compound & symmetry & system & theory & remark & result \\
\hline
AlCr6P & Pm-3 & neutral Al vacancy, 32-site supercell, all Δμ = 0 relative to the elemental phases & LDA & doubtful: it includes the strain energy of another functional's geometry & E_f 3.19 eV \\
Al2Rh2Ca & P4/mbm & (1 0 0) face, 11.1 Å thick & WC & doubtful: it includes the strain energy of another functional's geometry & E_surf 2.05 J m-2 \\
AlCuMg2 & P63/mmc & (11-20) face, 10.9 Å thick & vdW-DF & - & density of states within about 0.2 eV of the Fermi energy 0.340 states/eV per atom \\
NbMoHf2O8 & C222 & - & r2SCAN & - & magnetic moment 0.25 Bohr magnetons per atom \\
Sn3AgAu3 & R-3 & (10-11) face, 12.9 Å thick & vdW-DF3-opt1 & doubtful: it includes the strain energy of another functional's geometry & E_surf 0.69 J m-2 \\
β-Nb2C & P-31m & (10-10) surface, 15.6 Å film & HSE06 & - & density of states within about 0.2 eV of the Fermi energy 0.358 states/eV per atom \\
Hg2Cd4Se5Te & P3m1 & Ga dopant on a Hg site (site 2 of 2), 1 out of 6 & r2SCAN & doubtful: the moment doesn't fit the electron count, so bands are partly filled on this k-mesh & total magnetization of the cell 0.556 Bohr magnetons; largest local spin magnetic moment μ_spin 0.047 Bohr magnetons \\
AlZn4Ca2Ge3 & P-4m2 & neutral Ge-on-Al antisite, calculated in a cell of 40 atoms & r2SCAN & - & mean radial shift ⟨Δr⟩ of the defect's first neighbours (negative if inward) 0.005 Å; largest host-atom relaxation distance 0.062 Å \\
Ga2ScLa & P4/mmm & neutral Sc vacancy, 32-site supercell, all Δμ = 0 relative to the elemental phases & r2SCAN+SOC & doubtful: it includes the strain energy of another functional's geometry & E_f 2.00 eV \\
Al2Zr3 & P42/mnm & Ti dopant on a Zr site (site 2 of 3), 1 out of 24 & r2SCAN & - & substitution energy E_sub 0.46 eV \\
SnNbS2Se2 & P-3m1 & vanadium dopant on a Sn site, 1 out of 4 & rVV10 & - & density of states within about 0.4 eV of the Fermi energy 0.468 states/eV per atom; largest local spin magnetic moment μ_spin 1.317 Bohr magnetons \\
MgLaZnIn & F-43m & (110) surface, 5.1 Å film & HSE06 & - & E_vac − EF 3.35 eV \\
InCuY & P31m & Au dopant on a Cu site (next to 3 In and 6 Y), 1 out of 9 & PBEsol & - & substitution energy E_sub -1.15 eV \\
Ti2SnO6 & P-31m & (11-20) surface, 10.0 Å film & LDA & doubtful: it includes the strain energy of another functional's geometry & E_surf 1.39 J m-2 \\
TaMo3Se7Te & Cm & neutral Mo vacancy (next to 6 Se), 24-atom cell, from the pure elements & r2SCAN+rVV10 & - & E_f 4.15 eV \\
Al5V & P6322 & (10-10) face, 4.2 Å thick & r2SCAN+D3(BJ) & - & magnetic moment 0.45 Bohr magnetons per atom \\